Within PBEsol ΔSCF on HSE06 geometries, a Si atom (bonded to 1 N at 1.75 Å, 1 S at 2.16 Å and 2 Si at 2.34 to 2.36 Å; bonded to the added S; 1.2 Å into the Si from the interface) at a regular Si-Si bond with added S (charge 0; 0.9 Å into the Si from the interface) in a stack of nitrided Si(001)/SiO2 stack (remark: atoms' shifts narrowly missed their lab check; one small model of the interface; the frozen core made Si's shifts 12% too large in test molecules) is found to have a core-level Si 2p binding-energy shift (relative to the same atom without the defect) of 0.33 eV, an initial-state part of the Si 2p shift (relative to the same atom without the defect) of 0.23 eV and a final-state (screening) part of the Si 2p shift (relative to the same atom without the defect) of 0.10 eV.

Within r2SCAN ΔSCF on HSE06 geometries, a Si atom (bonded to 4 O at 1.57 to 1.74 Å; 2.3 Å from the defect's centre; 2.3 Å into the amorphous SiO2 from the interface) at interstitial H (charge +1; 1.2 Å into the amorphous SiO2 from the interface) in a stack of SiO2 on Si0.75Ge0.25(110) strained to Si (remark: atoms' shifts narrowly missed their lab check; one small model of the interface; the frozen core made Si's shifts 12% too large in test molecules) is found to have a core-level Si 2p binding-energy shift (relative to the same atom without the defect) of 1.34 eV.